formula & space group & functional & result \\
\hline
F$_{12}$RbTl$_{4}$ & #229 & r2SCAN & ε″ (interband, 3 eV) 0.01; ε″ (interband, 5 eV) 1.4 \\
Ca$_{2}$PaS$_{4}$ & #55 & r2SCAN & net magnetic moment μ 0.00 μB/atom \\
TiPdAgIn & F-43m & r2SCAN & per-atom electron population of the occupied In(5s) states 1.2; occupied In 5s band center relative to the Fermi level -6.53 eV; per-atom electron population of the occupied In(5p) states 2.7; occupied In 5p band center relative to the Fermi level -3.06 eV \\
B$_{4}$Mo$_{2}$V & #71 & r2SCAN & ε″ (interband, 0.5 eV) 131; ε″ (interband, 0.75 eV) 66; ε″ (interband, 1 eV) 46; ε″ (interband, 1.25 eV) 38; ε″ (interband, 1.5 eV) 30; ε″ (interband, 2 eV) 17 \\
Co$_{2}$CrIr & #40 & r2SCAN & maximum ρλ over the transport axes 14.9 ×10⁻¹⁶ Ω m²; spin polarisation of the current -31 % \\
Co$_{7}$Y$_{3}$Zn$_{2}$ & #166 & r2SCAN + SOC & total spin magnetisation (μ₀M_spin) 0.57 T \\
β-trilead bis(orthophosphate) & #166 & r2SCAN+rVV10 & ab-plane effective electron mass 0.55 m0; conduction-band effective mass along c 0.80 m0 \\
Rh$_{2}$RuTa & #123 & r2SCAN & B$_{0}$ 291 GPa \\
Ag$_{5}$Ba$_{6}$Ga & #71 & r2SCAN & per-atom electron population of the occupied Ga(4p) states 3.2; occupied Ga 4p band center relative to the Fermi level -0.78 eV \\
C$_{11}$H$_{11}$ClN$_{4}$O$_{2}$ & #9 & r2SCAN+rVV10 & m*$_{DOS}$ (electrons) 6.5 m0; 300 K effective density of conduction-band states N$_{C}$ 4.2e+20 per cm³; energy separation between the two lowest conduction bands 0.00 eV; hole effective mass m$_{p}$* 3.0 m0; density-of-states mass m$_{d}$* for holes 7.5 m0; 300 K effective density of valence-band states N$_{V}$ 5.1e+20 per cm³ \\
CaGaY & #62 & r2SCAN & maximum ρλ over the transport axes 278 ×10⁻¹⁶ Ω m² \\
CaCu$_{2}$GeSe$_{4}$ & #121 & r2SCAN & elastic constant C$_{11}$ 81.8 GPa; elastic constant C$_{12}$ 58.2 GPa; elastic constant C$_{13}$ 49.1 GPa; elastic constant C$_{33}$ 49.0 GPa; elastic constant C$_{44}$ 17.9 GPa; elastic constant C$_{66}$ 15.5 GPa \\